Calculated properties

## VRu2Zn in Fm-3m
PET-OMat-S (machine-learned potential) results
formation energy per atom: -0.19 eV per atom

## Ca4AgAuO6 in C2/m, superlattice, 1/1 stacking
OFR2 results
D(E) averaged from about 0.4 eV below to about 0.4 eV above EF: 0.136 states/eV per atom